Calculated properties

We ran r2SCAN on HSE06 geometries on the (C_N + Ge_Si) complex in beta-Si3N4 (charge 0, spin 1/2, on the N site with 3 Si at a mean 1.73 Å, about Cs symmetry, nucleus: N with 2 Si at 1.72 Å and 1 Ge at 1.82 Å, 3.02 Å from the atom with the most spin, mean of 2 alike) and found that its quadrupolar coupling constant CQ for nitrogen-14 is -2.67 MHz and its Voronoi spin population of the atom is 0.010 electrons.